First-principles data

compound	method	interface energy [J/m²]
VSn2/SiGe(110) interface	r2SCAN meta-GGA	0.92